Computed values

A neutral vacant Ge site (Va_Ge) (site 6 of 8) in Sn5Ge8Si in Cm, monoclinic (42-atom simulation cell) was studied in DFT-PBEsol, where its N(E) within ~0.4 eV of EF equals 0.193 states/eV per atom. Within OFR2, intermetallic Hf2TiRu4Al in Pmmm, orthorhombic is found to have a ΔEf of -0.78 eV atom⁻¹. Within DFT-PBEsol, Ta5W4Cu in P4/mmm is found to have an elastic constant C33 of 344.3 GPa, an elastic constant C44 of 69.27 GPa, a Poisson's ratio νH in the Hill approximation of 0.364, a longitudinal sound speed in the polycrystalline material of 4.415 km s⁻¹, a speed of sound (shear waves, polycrystal) of 2.038 km s⁻¹ and a Debye characteristic temperature from elastic data of 270.3 K. Rh on the Co site (Rh_Co) (next to 4 Co and 8 Fe) in intermetallic Fe4Co3Pd in I4/mmm, tetragonal (sublattice concentration 1/12) was studied in DFT-PBEsol, where its N(E) within ~0.4 eV of EF equals 0.868 states/eV per atom, its spin polarisation of the electronic states near the Fermi level equals -57.90 %, its net magnetic moment of the simulation cell (spin only) equals 65.06 μB and its maximum local spin moment equals 2.841 μB. Ir on the Rh site (Ir_Rh) in manganese rhodium selenide (Mn3Rh2Se8) in C2/m, monoclinic (sublattice concentration 1/4) was studied in DFT-PBEsol (remark: not the ground state), where its N(E) within ~0.4 eV of EF equals 0.477 states/eV per atom, its spin polarisation of the electronic states near the Fermi level equals -12.52 %, its net magnetic moment of the simulation cell (spin only) equals 21.73 μB and its maximum local spin moment equals 4.145 μB. Neutral antisite In on the As sublattice (In_As) (next to 1 Ca, 3 In and 3 Sr) in strontium calcium indium arsenide (Sr2CaIn2As4) in P-1, triclinic (36 atoms per supercell, pure elements as reference) was studied in MACE-MPA-0+D3(BJ) (machine-learned potential), where its formation energy equals 1.39 eV. a Na6AsBi(11-20) slab in P-6m2, hexagonal (film thickness 10.5 Å) was studied in DFT-PBEsol, where its theoretical energy band gap equals 0.15 eV. A neutral H interstitial defect (H_i) in intermetallic Mg3Ga in P-6m2, hexagonal (48-atom simulation cell) was studied in DFT-PBEsol (remark: doubtful), where its N(E) within ~0.4 eV of EF equals 0.411 states/eV per atom. an AgBi2O3F(010) slab in P21/m, monoclinic (film thickness 3.5 Å) was studied in HSEsol+SOC (remark: doubtful: it includes the strain energy of another functional's geometry), where its γ_surf equals 0.24 J/m². Within DFT-PBEsol, a (100) film of Mg2Zn2Al (about 13 Å thick (on the ordered crystal's own axes), with In for the outermost Mg) is found to have a N(E) within ~0.2 eV of EF of 0.414 states/eV per atom. A neutral vacant C site (Va_C) in Sn2Ge3C in Cm, monoclinic (30-atom simulation cell) was studied in DFT-PBEsol, where its N(E) within ~0.4 eV of EF equals 0.271 states/eV per atom. Within DFT (r2SCAN), calcium magnesium nickel oxide (Ca2MgNi2O6) in Amm2, orthorhombic is found to have a theoretical density of 4.288 g/cc, a mean nearest-neighbour (NN) spacing of 1.964 angstrom, a lattice constant a of 5.145 angstrom, a unit-cell parameter b of 5.144 angstrom, a lattice parameter c of 18.60 angstrom and an average distance from Ca to the nearest atom of 2.284 angstrom. a baddeleyite-type TaNO(100) slab (film thickness 14.7 Å) was studied in DFT-PBEsol, where its conduction band minimum below the vacuum level equals 5.23 eV. Within hybrid DFT (HSE06), intermetallic NbW in Amm2, orthorhombic (remark: doubtful) is found to have a N(E) within ~0.2 eV of EF of 0.679 states/eV per atom. Within DFT (r2SCAN), the (11-20) surface of BaRhCu2 in R3m (6.4 Å film) is found to have an E_vac − EF of 3.06 eV. Sr on the Ba site (Sr_Ba) in BaZn2GeSi in I4mm, tetragonal (sublattice concentration 1/5) was studied in DFT-PBEsol, where its N(E) within ~0.4 eV of EF equals 0.197 states/eV per atom. Within DFT-PBEsol, lithium zinc nitride (Li4ZnN2) in C2/m, monoclinic is found to have a lattice constant a of 6.242 angstrom, a unit-cell parameter b of 3.603 angstrom, a lattice parameter c of 6.670 angstrom, a theoretical density of 2.822 g/cc, a mean nearest-neighbour (NN) spacing of 1.955 angstrom and an average distance between Zn and its 2 nearest neighbours of 1.829 angstrom. The (110) surface of anatase-type ZrO2 in I41/amd (5.7 Å film) was studied in DFT (r2SCAN), where its IP equals 6.94 eV. Co on the Al site (Co_Al) in chalcopyrite AgAlSe2 in I-42d, tetragonal (x_Co = 25%) was studied in DFT (r2SCAN), where its lattice constant a equals 5.951 angstrom, its lattice parameter c equals 10.98 angstrom, its average distance from the dopant site to its 4 nearest neighbors equals 2.373 angstrom and its ΔV_atom/V_atom equals -1.288 %. Within N12-SX, Se on the Te site (Se_Te) in cesium rubidium telluride (Cs3RbTe2) in P-4m2, tetragonal (sublattice concentration 1/8) is found to have a theoretical widest gap in the density of states around EF of 2.536 eV and a theoretical HOMO-LUMO gap of 2.536 eV. Within DFT (r2SCAN), Au on the Rh site (Au_Rh) (site 4 of 4) in intermetallic RuRh7Pt4 in P-3m1, trigonal (x_Au = 3.57%) is found to have a N(E) within ~0.4 eV of EF of 1.397 states/eV per atom. Within r²SCAN+rVV10, Ge2SeTe in Pmc21, orthorhombic is found to have a harmonic average of the effective mass of holes over crystal directions of 0.464 m0. Within DFT-PBEsol, NaBeP in P63/mmc is found to have a V/N of 16.9 A^3/atom. Within r²SCAN+rVV10, Pb substituting for Tl in TlCoF6 in R-3 (1 in 4) is found to have a net magnetic moment of the simulation cell (spin only) of 15 μB.